TiTa2Ru3 in P4/mmm was studied in DFT-PBEsol, where its volume per atom equals 15.0 Å^3/atom. ZnHfO3 in R3c was studied in DFT-r2SCAN, where its calculated energy band gap equals 4.24 eV. Within DFT-PBEsol, CuTlI₄ in I-4 is found to have an elastic modulus C13 of 7.65 GPa, an elastic modulus C33 of 17.83 GPa, an elastic modulus C44 of 8.08 GPa, a Poisson's ratio νH in the Hill approximation of 0.232, an aggregate compressional wave velocity VP of 1.683 km/s and an aggregate shear-wave velocity VS of 0.994 km/s. Within MACE-MPA-0 (machine-learned potential), Mo₂Ru in Fd-3m is found to have a highest zone-center phonon frequency of the computed cell of 215.0 cm⁻¹.